Computed values

In2ScBN4 (Cm, No. 8)
functional: MACE-MPA-0 (machine-learned potential)
formation energy per atom: -0.34 eV atom⁻¹

zinc metagermanate (R3m, No. 160)
functional: rev-vdW-DF2
formation energy per atom: -1.43 eV atom⁻¹

MnCoB2 (I-4m2, No. 119)
functional: DFT (LDA)
formation energy per atom: -0.53 eV atom⁻¹

Lu2ScAlO6 (R-3, No. 148), R-3 configuration, 64% heteroatomic pairs
functional: DFT-PBEsol
formation energy per atom: -3.40 eV atom⁻¹

aluminum monoxycarbide (P-6m2, No. 187)
functional: DFT-PBEsol
formation energy per atom: -1.25 eV atom⁻¹

Ga3As2Sb (Imm2)
functional: DFT-PBEsol
formation energy per atom: -0.23 eV atom⁻¹

GaAlSb2 (Cm, No. 8)
functional: DFT-PBE
remark: doubtful: it includes the strain energy of another functional's geometry
formation energy per atom: -0.13 eV atom⁻¹

BaMgSTe (R3m)
functional: SevenNet-l3i5+D3(BJ) (machine-learned potential)
formation energy per atom: -1.51 eV atom⁻¹